Calculated properties

Formula & Symmetry & Case & Functional & Remark & Result \\
\hline
HfO2 & Pca21 & vacancy of Hf next to a vacancy of O, charge -3, spin 1/2, on the O site with 3 Hf at a mean 2.10 Å, about C1 symmetry, nucleus: Hf with 7 O at 2.04 to 2.27 Å, 3.52 Å from the atom with the most spin & PBEsol on HSE06 geometries & the electron may be partly the host's own & Voronoi spin population of the atom 0.014 electrons \\
AlH(CH$_{3}$)$_{2}$(ads) on Al$_{3}$Sc(111) with Al/Sc termination & - & - & rev-vdW-DF2 & some starts fell apart, so it may be short-lived & ZPE change on adsorption 0.02 eV; total net Bader charge summed over the adsorbate atoms -0.69 e; adsorption-induced work function shift Δφ for a surface area of 1.16 nm² per adsorbate -0.23 eV; maximum harmonic vibrational wavenumber of the adsorbate 3019 cm⁻¹ \\
reaction Al(iPr-amd)(CH3)2* → Al(iPr-amd)(CH3)* + CH3* on Al/Ni-terminated NiAl(110) & - & iPr-amd: N,N'-diisopropylacetamidinate & RPBE//rev-vdW-DF2 & - & saddle-point energy with respect to the gaseous reactant 1.33 eV \\
HfZrO$_{4}$ & Pc, No. 7 & silicon dopant on a hafnium site, polar orthorhombic phase, Hf and Zr in alternate (001) planes, charge +1, spin 1/2, about C1 symmetry, nucleus: Hf with 7 O at 2.08 to 2.22 Å, 3.49 Å from the atom with the most spin & PBEsol on HSE06 geometries & the isotropic part lacks core polarization & isotropic hyperfine coupling constant of ¹⁷⁷Hf -9.47 MHz; axial hyperfine constant b of hafnium-177 with A∥ = a + 2b 0.21 MHz \\
first transition state in the aqueous cleavage of the Ga-O bond of Ga(OH)2(H2O)-OSn(OH)3 (a cluster model of an oxide of In, Ga, Zn or Sn, such as IGZO or ITO) by oxalic acid & - & 3 further explicit waters, etchant at 1 mol/L, a path on which the metal first binds the new group; at this point: Ga-O forms & B3LYP-D4/C-PCM & - & r(Ga–O_leaving) 1.887 Å; magnitude of the imaginary vibrational frequency 46 cm⁻¹; Ga···O distance for the bond being formed 3.048 Å; angle between the forming bond and the leaving-group bond 76 degrees \\
4H-SiC(0001) with 1 ML of OH (one atop each surface Si) & - & reaction Mo(CO)6 → Mo(CO)5* + CO, lateral cell area: 0.98 nm² & HSE06-D3(BJ)//r2SCAN+rVV10 & not checked against measurements; on the hexagonally stacked one of this polytype's two terraces & ΔE$_{r}$ for forming the adsorbed products from the non-interacting reactants 0.44 eV; reaction energy from the separated reactants to the separated products 0.60 eV; gaseous product desorption energy 0.16 eV \\
4H-SiC/SiO$_{2}$ heterostructure formed on the polar faces & - & interstitial C (charge 0; spin moment 2 μB; 4.2 Å into the 4H-SiC from the interface at the Si face (0001) of 4H-SiC; nearest its centre are C at 0.0 Å, C at 1.4 Å and Si at 1.8 Å) in a stack & PBEsol on HSE06 geometries & atoms' shifts narrowly missed their lab check; one small model of the interface & initial-state contribution to the defect-induced C 1s binding-energy shift of an atom 1.4 Å from the defect's center -0.40 eV; initial-state ΔBE(Si 2p) due to the defect (single atom, lower ΔBE of 2 site types 1.8 Å from defect center) -0.54 eV; defect-induced initial-state Si 2p binding-energy shift for one atom 1.8 Å from the defect center (higher-valued of 2 site types at that distance) -0.17 eV; mean initial-state Si 2p core-electron binding energy shift (ΔCEBE) induced by the defect on 2 atoms lying 2.6 Å from its centre -0.19 eV; initial-state contribution to the defect-induced C 1s binding-energy shift of an atom 2.7 Å from the defect's center -0.28 eV; mean initial-state C 1s core-electron binding energy shift (ΔCEBE) induced by the defect on 2 atoms lying 2.8 Å from its centre -0.07 eV \\
corundum-type Ga$_{2}$O$_{3}$ & - & interstitial hydrogen atom, defect charge +1, conc. 1E20 cm-3, w/o free-carrier scattering, directional avg. & r2SCAN + T-matrix and Boltzmann transport & this method missed its lab check on dopants that give free carriers; the defect's scattering is probably a little low & decrease in the lattice contribution to the thermal conductivity at 300 K 6.1 %; defect-induced thermal resistivity at 300 K 4.0 m K/kW \\
NMe3 adsorbed on bare Co(0001) & - & non-dissociative adsorption, θ = 1.19 nm⁻² & vdW-DF2 & the same calculation in r2SCAN+rVV10 missed its lab check & adsorption energy (negative if bound) -0.70 eV \\
Si vacancy on Pt-terminated I4/mmm Pt2Si(101) & - & bulk-terminated, minimum-surface-energy termination & r2SCAN meta-GGA & not checked against measurements; a lower path may exist; this ideal face wouldn't be stable in equilibrium & effective attempt frequency ν* (Vineyard) for migration along [010] 55 THz; magnitude of the imaginary frequency at the saddle point, along [010] 3.5 THz \\
interstitial Zn in fluorinated silica glass (SiOF) containing 7% F & - & charge state +1, E$_{F}$ at midgap, averaged over the lowest-energy site of each cell & r2SCAN+rVV10 on r2SCAN geometries & not checked against measurements; the glass is a bond-switching model & solution energy relative to bulk Zn 2.08 eV; solution energy with a gas-phase Zn atom as reference 0.40 eV \\
CH$_{3}$NC* dissociation to CH$_{3}$* + CN* on β-Mo$_{2}$N(001) (Mo/N termination) & - & - & optB88-vdW//rev-vdW-DF2 & the same calculation in rev-vdW-DF2 missed its lab check & intrinsic activation energy of the surface step, from the adsorbed reactant 1.29 eV \\